NaGaSe2 (space group I-42d) was studied in PBEsol, where its E_form equals -0.8 eV per atom.
Ca1 Co2 Pb1 Si1 (space group I4mm, No. 107) was studied in HSE06, where its E_form equals 0.0 eV per atom.
Ba2 F6 Zn1 (space group P-3m1, No. 164) was studied in r²SCAN, where its E_form equals -3.7 eV per atom.
Al1 B1 Ga1 In1 P4 (space group I-4, No. 82) was studied in PET-OMAD-S (machine-learned potential), where its E_form equals -0.3 eV per atom.
Within PET-OMAD-S (machine-learned potential), B6 Ta1 W2 (space group R-3m, No. 166) is found to have an E_form of -0.3 eV per atom.
Within HSE06, Ge7 Pb3 (space group R3m, No. 160) is found to have an E_form of 0.2 eV per atom.
Hg5 S4 Te1 (space group P3m1, No. 156) was studied in PBEsol, where its E_form equals -0.2 eV per atom.
Within BEEF-vdW, Al1 Ga2 La1 Mg1 (space group I-4m2, No. 119) is found to have an E_form of -0.5 eV per atom.
Hf1 Pt1 S5 Se1 Sn1 (space group P1, No. 1) was studied in vdW-DF-cx (remark: doubtful: it includes the strain energy of another functional's geometry), where its E_form equals -0.8 eV per atom.
Ge1 Pb4 Sn3 (space group P2, No. 3) was studied in LDA, where its E_form equals 0.1 eV per atom.
Sb1 Sc3 (space group Pm-3n, No. 223) was studied in OFR2, where its E_form equals -0.5 eV per atom.
Within r²SCAN, Mg1 Pb3 S4 (space group R-3m, No. 166) is found to have an E_form of -0.9 eV per atom.
Cd4 Mg1 S2 Te3 (space group R3m, No. 160) was studied in PBEsol, where its E_form equals -0.5 eV per atom.
Within r²SCAN, Al2 As3 Ga1 (space group Immm, No. 71) is found to have an E_form of -0.2 eV per atom.
Within PBEsol, Zn2Cd2SSe2Te (space group Amm2) is found to have an E_form of -0.5 eV per atom.
TaZrMoP3 (space group R3) was studied in PET-OMAD-S (machine-learned potential), where its E_form equals -1.0 eV per atom.